Calculated properties

Within r2SCAN+rVV10, the reaction C3H7Cl2OSi* + H* → C3H8Cl2OSi at a full inhibitor layer of trichloro(propyl)silane (bound by Si(nPr)Cl3 + H* → SiC3H7Cl2* + HCl; 2.5 per nm²) on amorphous HfO2 with 6.7×10¹⁴ OH/cm² (1.19 nm² supercell) (remark: one patch of a glass that a learned potential made) is found to have a dTS(H–O) of the bond formed in the reaction of 1.06 Å, an O–H separation at the saddle point for the bond that breaks of 1.48 Å, a Cl–Hf separation at the saddle point for the bond that breaks of 3.88 Å, an O–Hf separation at the saddle point for the bond that breaks of 2.26 Å, a lower bound on the saddle-point imaginary frequency of 367 cm^-1 and a zero-point energy correction to the activation energy of -0.09 eV. An In atom (bonded to 6 O; 2.90 Å from the defect) at interstitial H (charge -1; as a hydroxyl; nearest metals Ga at 2.4 Å, Zn at 2.6 Å, Zn at 2.8 Å, In at 2.9 Å and Ga at 3.0 Å) in amorphous multicomponent oxide with In, Ga and Zn cations in a mole ratio of 4:2:3 was studied in r2SCAN (remark: such values missed their lab check, which had only other elements; a learned potential made the glass; metals trap two of the electrons, and in HSE06 such forms are almost never as stable as charge +1), where its indium-115 quadrupolar coupling C_Q equals -161 MHz and its η (EFG) equals 0.78.